Simulation summary

According to rev-vdW-DF2 with HSE06 band edges, Pt_Al in α-aluminum(III) oxide [R3̄c] (with the pure elements as reservoirs) (remark: not checked against measurements) has a defect formation enthalpy with the Fermi energy at midgap of 9.03 eV and a stable charge state q at midgap E_F of 1 e. According to r2SCAN with HSE06 band edges, Mnᵢ in rutile tin(IV) oxide (with the pure elements as reservoirs) (remark: a lower state may be missing; an unsure finite-size correction; not checked against measurements) has a defect formation enthalpy with the Fermi energy at midgap of -2.19 eV and a stable charge state q at midgap E_F of 3 e. According to DFT-HSE06, Si on N's site in ScAl7N8 [Cm] (an ordered alloy, on the 2a site with 4 Al neighbours at a mean 1.94 Å, with the pure elements as reservoirs) (remark: not checked against measurements) has a defect formation enthalpy with the Fermi energy at midgap of 7.16 eV, a stable charge state q at midgap E_F of 0.00 e, a defect formation energy at the valence band maximum (q = +1) of 5.03 eV, a defect formation energy at the valence band maximum (q = 0) of 7.16 eV and a defect formation energy at the valence band maximum (q = -1) of 9.90 eV. According to DFT-HSE06, Bᵢ in hafnium zirconate (HfZrO₄) [P1̄] (an ordered alloy, with the pure elements as reservoirs) (remark: a lower state may be missing; not checked against measurements) has a defect formation enthalpy with the Fermi energy at midgap of -0.39 eV, a stable charge state q at midgap E_F of 3 e, a defect formation energy at the valence band maximum (q = +3) of -8.56 eV, a defect formation energy at the valence band maximum (q = +1) of -0.68 eV, a defect formation energy at the valence band maximum (q = 0) of 4.13 eV and a defect formation energy at the valence band maximum (q = -1) of 8.98 eV. At the r2SCAN+rVV10 with HSE06 band edges level, Au on Cd's site in zinc-blende CdTe [F-43m] (with the pure elements as reservoirs) (remark: not checked against measurements) shows a defect formation enthalpy with the Fermi energy at midgap of 1.65 eV and a stable charge state q at midgap E_F of -1 e. According to rev-vdW-DF2 with HSE06 band edges, Ru_Ga in wurtzite gallium mononitride [P6₃mc] (with the pure elements as reservoirs) (remark: not checked against measurements) has a defect formation enthalpy with the Fermi energy at midgap of 3.89 eV and a stable charge state q at midgap E_F of 1 e. According to rev-vdW-DF2 with HSE06 band edges, Ce on Ga's site in beta-Ga2O3 [C2/m] (on the 4i site with 6 O neighbours at a mean 2.00 Å, with the pure elements as reservoirs) (remark: not checked against measurements) has a defect formation enthalpy with the Fermi energy at midgap of -3.29 eV and a stable charge state q at midgap E_F of 1 e. According to rev-vdW-DF2 with HSE06 band edges, Znᵢ in anatase titanium(IV) oxide (with the pure elements as reservoirs) (remark: a lower state may be missing; not checked against measurements) has a defect formation enthalpy with the Fermi energy at midgap of -1.70 eV and a stable charge state q at midgap E_F of 2 e. According to r2SCAN with HSE06 band edges, As_Si in GeSi₃ [P4̄m2] (an ordered alloy, on the 2g site with 2 Si + 2 Ge neighbours at a mean 2.38 Å, with the pure elements as reservoirs) (remark: not checked against measurements) has a defect formation enthalpy with the Fermi energy at midgap of 0.12 eV and a stable charge state q at midgap E_F of 1 e. At the r2SCAN with HSE06 band edges + a polaron self-interaction correction level, Na_Al in zincblende aluminum monophosphide (with the pure elements as reservoirs) (remark: not checked against measurements) shows a defect formation enthalpy with the Fermi energy at midgap of 3.41 eV and a stable charge state q at midgap E_F of -1 e. According to DFT-HSE06, B_S in 3R-moly disulfide (on the 3a site with 3 Mo neighbours at a mean 2.40 Å, with the pure elements as reservoirs) (remark: not checked against measurements) has a defect formation enthalpy with the Fermi energy at midgap of 3.26 eV, a stable charge state q at midgap E_F of -1 e and a defect formation energy at the valence band maximum (q = -1) of 3.93 eV. At the DFT-HSE06 level, Au_Zn in zincblende zinc monoselenide (with the pure elements as reservoirs) (remark: not checked against measurements) shows a defect formation enthalpy with the Fermi energy at midgap of 2.42 eV, a stable charge state q at midgap E_F of -1 e, a defect formation energy at the valence band maximum (q = +1) of 2.66 eV, a defect formation energy at the valence band maximum (q = 0) of 2.83 eV and a defect formation energy at the valence band maximum (q = -1) of 3.63 eV.